According to PET-OMAD-S (machine-learned potential), ScRh3B2 in P6/mmm (remark: without LO-TO splitting) has an ω_max(Γ) of 643 1/cm. At the rVV10 level, TiMoS4 in R3m (remark: without LO-TO splitting) shows an ω_max(Γ) of 423 1/cm.